Br2Cl3Fr2Na3 [No. 8] by r2SCAN (remark: doubtful) → hole effective mass mh* harmonically averaged over directions 3.994 m0
AlB2GaN4 [No. 38] by LDA → hole effective mass mh* harmonically averaged over directions 0.623 m0
Ag2BeBr4 [No. 121] by PBEsol → hole effective mass mh* harmonically averaged over directions 0.844 m0, arithmetic mean of the Voigt and Reuss shear moduli 4.89 GPa, polycrystalline Young's modulus (Hill) 13.42 GPa, elastic stiffness constant C11 20.84 GPa, elastic stiffness constant C12 12.73 GPa, elastic stiffness constant C13 18.54 GPa
Ag4Au2TaNbSe8 [P-4m2] by PBEsol → hole effective mass mh* harmonically averaged over directions 0.515 m0, arithmetic mean of the Voigt and Reuss shear moduli 13.87 GPa, polycrystalline Young's modulus (Hill) 35.84 GPa, elastic stiffness constant C11 42.16 GPa, elastic stiffness constant C12 25.04 GPa, elastic stiffness constant C13 14.36 GPa
NaPt2S3 [No. 166] by PBEsol → hole effective mass mh* harmonically averaged over directions 1.252 m0, arithmetic mean of the Voigt and Reuss shear moduli 16.92 GPa, polycrystalline Young's modulus (Hill) 44.44 GPa, elastic stiffness constant C11 106.2 GPa, elastic stiffness constant C12 37.01 GPa
BiMoN3 [No. 63] by mBEEF (remark: doubtful) → hole effective mass mh* harmonically averaged over directions 1.168 m0
AlGe2O6Ta [No. 166] by r2SCAN → hole effective mass mh* harmonically averaged over directions 0.704 m0
Cs3AgAuCl2Br3 [I4mm] by r2SCAN → hole effective mass mh* harmonically averaged over directions 2.599 m0, maximum zone-centre vibrational frequency of the computational cell 187.2 1/cm
CaClO6Rh [No. 149] by r2SCAN → hole effective mass mh* harmonically averaged over directions 2.241 m0
GeMg2S4 [No. 227] by r2SCAN (remark: doubtful) → hole effective mass mh* harmonically averaged over directions 0.412 m0
RbRhTe2 [No. 166] by PBEsol → hole effective mass mh* harmonically averaged over directions 0.552 m0, arithmetic mean of the Voigt and Reuss shear moduli 23.90 GPa, polycrystalline Young's modulus (Hill) 61.01 GPa, elastic stiffness constant C11 101.6 GPa, elastic stiffness constant C12 32.05 GPa
AsMgSbSn [No. 160] by r2SCAN → hole effective mass mh* harmonically averaged over directions 0.137 m0
K4SSe [C2/m] by rVV10 (remark: doubtful) → hole effective mass mh* harmonically averaged over directions 1.040 m0
B3Al2P2Sb3 [R3m] by rMS-RPBEl → hole effective mass mh* harmonically averaged over directions 0.292 m0
Ge3Mg4SiSr4 [No. 6] by HSE06 → hole effective mass mh* harmonically averaged over directions 0.235 m0, SrMgSi–SrMgGe mixing energy (Pnma endmembers as reference) 0.153 meV/atom
As2In7P5 [No. 160] by N12 (remark: doubtful: the gap is so narrow that the bands may be inverted) → hole effective mass mh* harmonically averaged over directions 0.079 m0
Mg4Zn2S4TeSe [Cm] by LDA → hole effective mass mh* harmonically averaged over directions 0.526 m0, Mg2ZnS2Se–Mg2ZnS2Te mixing energy (Cmc21 endmembers as reference) 4.301 meV/atom
NaSbSr [No. 216] by optB88-vdW (remark: doubtful) → hole effective mass mh* harmonically averaged over directions 4.141 m0
BaS4SrTi [No. 11] by EV93 (remark: doubtful) → hole effective mass mh* harmonically averaged over directions 1.117 m0
CdLiPTe4 [No. 82] by mBJ → hole effective mass mh* harmonically averaged over directions 0.711 m0
ZnAgRhH6 [F-43m] by LMBJ → hole effective mass mh* harmonically averaged over directions 1.244 m0
Mg3S4TeZn2 [No. 1] by r2SCAN → hole effective mass mh* harmonically averaged over directions 0.674 m0, maximum zone-centre vibrational frequency of the computational cell 349.1 1/cm, Zn5S4Te–Mg5S4Te mixing energy (I-4 endmembers as reference) 19.46 meV/atom
AgAl3Cu2O6 [No. 12] by r2SCAN (remark: doubtful: two programs disagree under PBEsol) → hole effective mass mh* harmonically averaged over directions 3.981 m0
As4SeS3Cl4 [Cm] by HSE06+D3(BJ) → hole effective mass mh* harmonically averaged over directions 1.253 m0, maximum zone-centre vibrational frequency of the computational cell 392.1 1/cm
AgAuBaO4Sr [No. 2] by AM05 (remark: doubtful) → hole effective mass mh* harmonically averaged over directions 1.512 m0
Br3PSr3 [No. 221] by GLLB-SC → hole effective mass mh* harmonically averaged over directions 0.573 m0
H4Na4SSe2Te [No. 8] by optPBE-vdW → hole effective mass mh* harmonically averaged over directions 1.279 m0
SnGeS2 [Pm] by mBEEF → hole effective mass mh* harmonically averaged over directions 0.343 m0
AlLaSSe [No. 6] by PBEsol+D3 (remark: doubtful: the k-points may have missed a band edge, or a crossing of bands) → hole effective mass mh* harmonically averaged over directions 0.460 m0
HfO3Zn [No. 148] by LDA+U → hole effective mass mh* harmonically averaged over directions 1.506 m0
Ba2O5Y2 [No. 46] by PBEsol (remark: doubtful) → hole effective mass mh* harmonically averaged over directions 0.880 m0
AsH2O6PZr [No. 156] by LDA → hole effective mass mh* harmonically averaged over directions 1.771 m0, maximum zone-centre vibrational frequency of the computational cell 2482 1/cm